Crystal, Space group, Functional, Total energy with respect to the P3m1 structure [meV per atom]
4H-SiC, #186, PET-OMat-S (machine-learned potential), -447.8